According to r2SCAN+SOC, a (1 1 0)-oriented tetragonal NbZr2Hf2N5 surface (space group I4mm) (4.5 Å film) has a density of states within about 0.2 eV of the Fermi energy of 0.449 states/eV per atom.